Simulation summary

Compound	Symmetry	Functional	Result
TiCu9	C2/m, No. 12	r²SCAN	mean Bader charge (Ti) 1.40 e; mean Bader charge (Cu) -0.16 e
RbSbCl4	P2_1/c, No. 14	r²SCAN+rVV10	mean Bader charge (Rb) 0.88 e; mean Bader charge (Sb) 1.69 e; mean Bader charge (Cl) -0.64 e